Simulation summary

Q: What does HSE06 give for Cs2NaMoBr6 (Fm-3m)?
A: The calculated least direct gap is 3.10 eV.

Task: estimate the r2SCAN+rVV10 result for SmH2Br (R-3m) (remark: 4f levels left out).
Answer: calculated least direct gap 2.26 eV